Simulation summary

compound, symmetry, system, method, computed energy band gap [eV]
ordered Hf₀.₅Zr₀.₅O₂, P4̄m2, under uniaxial strain of +2% in the [100] direction, GW (G0W0@PBE), 5.74